Computed values

CsMn2P2 (space group I4/mmm); r²SCAN; plasma frequency 1.65 eV; root mean square (RMS) electron velocity on the Fermi surface 1.79 ×10⁵ m/s; product of resistivity and mean free path 36.8 ×10⁻¹⁶ Ω m²; ωp,min 0.60 eV; plasma frequency along the direction where it is highest 1.97 eV; resistivity scaling figure of merit ρλ for the best axis 26.1 ×10⁻¹⁶ Ω m²
Ta2WIr (space group P4/mmm); r²SCAN; shear modulus of elasticity 112 GPa; Young's modulus 295 GPa; transverse contraction ratio 0.32; ρ 18.7 g/cm³; inverse volume compressibility 277 GPa; universal anisotropy factor AU 0.13
Ra3Sc4O9 (space group R-3m); r²SCAN shifted to the HSE06 gap; refractive index extrapolated to infinite wavelength 2.03; optical dielectric constant 4.12; 589 nm refractive index 2.07; double refraction at long wavelengths 0.067; birefringence at 589 nm 0.075; Abbe's number 37
Y2TiPt3Si4 (space group P-4m2); r²SCAN; real part of the relative permittivity at 633 nm -0.52; dielectric loss factor ε″ at 633 nm wavelength 19
YSc2ZrS4 (space group P2/m); r²SCAN; elastic constant C11 183 GPa; elastic constant C12 62.0 GPa; elastic constant C13 91.0 GPa; elastic constant C22 182 GPa; elastic constant C23 90.8 GPa; elastic constant C33 153 GPa
Ba2CaBi2CuF14 (space group C2/c); r²SCAN+U; volume per atom 15.6 A^3/atom
YSeCl (space group Pmmn); HSE; calculated minimum direct band gap 3.25 eV; calculated Eg^SOC 3.10 eV
Cs4CuSb2Cl12 (space group C2/m); r²SCAN+rVV10; ΔE to next VB (same spin) 0.01 eV
SrYb4Si5O17 (space group P21/m); r²SCAN; Yb 5d orbital occupancy per atom 1.1; Yb 5d-band center vs. VBM (occupied states) -3.27 eV; Yb 4f orbital occupancy per atom 13; Yb 4f-band center vs. VBM (occupied states) -1.29 eV; Si 3p orbital occupancy per atom 0.9; Si 3p-band center vs. VBM (occupied states) -4.43 eV
Au12Ge (space group Im-3); r²SCAN; average Au Bader charge -0.05 e; average Ge Bader charge 0.59 e
C15H22AlNO (space group P-1); r²SCAN+rVV10; C 2p orbital occupancy per atom 3.0; C 2p-band center vs. VBM (occupied states) -4.03 eV; O 2p orbital occupancy per atom 4.4; O 2p-band center vs. VBM (occupied states) -4.98 eV
UPTe (space group I4/mmm); r²SCAN; abs(m_spin) on U (SOC) 1.91 μ_B
Al2GeSe4 (space group Cccm); r²SCAN; Al 3p orbital occupancy per atom 1.7; Ge 4s orbital occupancy per atom 2.0; Ge 4s-band center vs. VBM (occupied states) -6.94 eV; Ge 4p orbital occupancy per atom 1.6; Se 4p orbital occupancy per atom 4.6; Se 4p-band center vs. VBM (occupied states) -2.20 eV
MnNi3Pt4 (space group Pmma); r²SCAN; density of states at the Fermi level with spin-orbit coupling 0.83 per eV per atom; cohesive energy with SOC 4.93 eV per atom
CaCuSF (space group P4/nmm); r²SCAN; electron band mass 0.40 m0
Sr2NiPuO6 (space group P21/c); r²SCAN+U; closest Ni–O contact distance 2.06 Å; closest Pu–O contact distance 2.06 Å; closest Sr–O contact distance 2.54 Å
Tb3Cu4Ge4 (space group Immm); r²SCAN; interband ε2 at 0.5 eV 35; interband ε2 at 0.75 eV 21; interband ε2 at 1 eV 14; interband ε2 at 1.25 eV 14; interband ε2 at 1.5 eV 17; interband ε2 at 2 eV 17
FrEuMo2O8 (space group P-3m1); r²SCAN+U shifted to the HSE06 gap; refractive index extrapolated to infinite wavelength 1.68; optical dielectric constant 2.82; 589 nm refractive index 1.70; double refraction at long wavelengths 0.028; birefringence at 589 nm 0.029; Abbe's number 42
CoZn13 (space group C2/m); r²SCAN; closest Co–Zn contact distance 2.49 Å; smallest zinc–zinc separation d_min 2.51 Å
Rb2KNaPb4 (space group Cmcm); r²SCAN; smallest lead–lead separation d_min 3.07 Å; closest Na–Pb contact distance 3.28 Å; closest Rb–Pb contact distance 3.68 Å; closest K–Pb contact distance 3.91 Å
C8H6Cl3NO (space group Pc); r²SCAN+rVV10; a-axis hole mass mh,a 1.9 m0; hole mass along the b-axis 24 m0; hole effective mass perpendicular to the ab plane 31 m0
AgRuCl6 (space group R-3); HSE; calculated band gap Eg 1.03 eV
Ag2S2O7 (space group C2/m); r²SCAN; closest S–O contact distance 1.45 Å; closest Ag–O contact distance 2.41 Å
CuSnSbO6 (space group P42nm); r²SCAN; volume per atom 11.2 A^3/atom
NiFePa2O8 (space group I-4); r²SCAN+U; energy above the convex hull 92 meV per atom; ρ 8.15 g/cm³; DFT+SOC formation energy -2.802 eV per atom
RbMg2Cd2Sb3 (space group Pmmm); r²SCAN+rVV10; m*_DOS (electrons) 0.16 m0; Nc at 300 K 1.6e+18 per cm³; energy separation between the two lowest conduction bands 0.72 eV; mh 0.52 m0; effective hole mass for density of states calculations 1.1 m0; effective density of states in the valence band at 300 K 2.8e+19 per cm³
Hf3Ti3NiSb2 (space group P-62m); r²SCAN; net magnetization 0.00 μ_B/atom
FeRuSb6 (space group C2/m), 99Ru Mössbauer resonance; r²SCAN+rVV10; Ru isomer shift relative to Ru metal -0.45 mm/s; eQV_zz(Ru) -0.12 mm/s; electric field gradient Vzz at Ru -1.54 ×10²¹ V/m²; EFG asymmetry parameter η at the Ru site 0.79
Ca2NiPtP2 (space group Pmc21); r²SCAN; shear modulus of elasticity 53.1 GPa; Young's modulus 135 GPa; transverse contraction ratio 0.27; ρ 5.87 g/cm³; inverse volume compressibility 96.0 GPa; universal anisotropy factor AU 0.96
SrCdMn2Cl8 (space group P2/m); r²SCAN+U+rVV10 shifted to the HSE06 gap; refractive index extrapolated to infinite wavelength 1.80; optical dielectric constant 3.25; 589 nm refractive index 1.83; double refraction at long wavelengths 0.028; birefringence at 589 nm 0.028; Abbe's number 36
NiMnO2(OH) (space group Cmc21); r²SCAN+U; me*[100] 0.87 m0; electron effective mass along b 3.5 m0; conduction-band effective mass along c 7.4 m0
Ra3Y2O5Cl2 (space group I4/mmm); r²SCAN; electron band mass 0.49 m0